4H-SiC(0001), with one OH on each top Si atom, ordered monolayer of the aminosilane C16H21NSi (O-H* + R-SiMe2(NMe2) → O-SiMe2R* + HNMe2, R = biphenyl-4-yl), packing density 2.04 molecules/nm², 1 per supercell by rev-vdW-DF2 (remark: on the hexagonally stacked one of this polytype's two terraces; the reference surface relaxed to a lower form) → average number of bonds to the surface 1 per molecule, adsorbate–substrate bond distance r(Si–O) 1.67 Å
bare Au(111), ordered monolayer of the carboxylic acid C8H8O2 (R-COOH → RCOO* + ½ H2, R = benzyl), 3.92 molecules per nm², 2 per cell by rev-vdW-DF2 (remark: without the herringbone reconstruction) → average number of bonds to the surface 2 per molecule, average O(molecule)–Au(surface) bond distance 2.23 Å
bare Ru(0001) surface, ordered monolayer of C6H6O (R-OH → RO* + ½ H2, R = phenyl), packing density 3.97 molecules/nm², 2 per supercell by rev-vdW-DF2 (remark: a ring has leant over, and binds through its carbons) → average number of bonds to the surface 6 per molecule, average O(molecule)–Ru(surface) bond distance 2.06 Å, average C(molecule)–Ru(surface) bond distance 2.46 Å
bare AlN(10-10), ordered monolayer of the carboxylic acid C8H8O2 (R-COOH → RCOO* + H*, R = benzyl, H* on a surface anion), 2.59 molecules per nm², 2 per cell by rev-vdW-DF2 → average number of bonds to the surface 2 per molecule, average O(molecule)–Al(surface) bond distance 1.89 Å